According to r2SCAN on r2SCAN+rVV10 geometries, a surface Ga atom (bonded to 3 O, and to C of the adsorbate; 2.4 Å below the adsorbate-free surface's top heavy atom) beside reacted GaEt3 (split into C4H10Ga (on O) and C2H5 (on Ga)) on clean surface of InGaZnO4 in the amorphous phase (coverage 0.86 per nm²) (remark: one small patch, and a learned potential made the glass; other products may be lower) has a Bader atomic charge q(Ga) in the electronic ground state of 1.65 e and an atoms-in-molecules (AIM) charge on Ga with the core vacancy present and its charge counted of 1.99 e.

According to DFT (r2SCAN), an oxygen atom occupying an arsenic lattice site adjacent to hydrogen at an interstitial site in zinc blende GaAs (charge +2, atom: Ga with 1 O at 2.05 Å and 3 As at 2.42 to 2.50 Å, 2.1 Å from the defect) has a ground-state q_Bader(Ga) of 0.87 e and a Δq_Bader(Ga) relative to the pristine bulk of 0.20 e.

According to DFT (r2SCAN), a carbon atom occupying an oxygen lattice site adjacent to a carbon atom occupying an oxygen lattice site in beta-Ga2O3 (charge +2, on the O site with 3 Ga at 1.84 to 1.94 Å, atom: Ga with 3 O at 1.80 to 1.85 Å and 1 C at 2.01 Å, 2.0 Å from the defect) (remark: leaves out electrons in basins with no nucleus) has a ground-state q_Bader(Ga) of 1.81 e and a Δq_Bader(Ga) relative to the pristine bulk of -0.10 e.

At the DFT (r2SCAN) level, interstitial N in wurtzite GaN (P63mc) (charge -1, atom: Ga with 4 N at 1.82 to 1.96 Å, 2.8 Å from the defect) shows a ground-state q_Bader(Ga) of 1.61 e and a Δq_Bader(Ga) relative to the pristine bulk of 0.00 e.

According to r2SCAN on r2SCAN+rVV10 geometries, a Ga atom (in C2H6Ga; bonded to 2 C, and to O of the surface) of reacted GaMe3 (split into C2H6Ga (on O) and CH3 (on Si)) on amorphous SiO2 with 4.1 Si-CH3 per nm² (coverage 0.69 per nm²) (remark: one small patch, and a learned potential made the glass; other products may be lower) has a Bader atomic charge q(Ga) in the electronic ground state of 1.42 e, an atoms-in-molecules (AIM) charge on Ga with the core vacancy present and its charge counted of 1.72 e and an adsorbate's uptake of Bader electrons in response to core ionisation (overstates the charge transfer) of 0.23.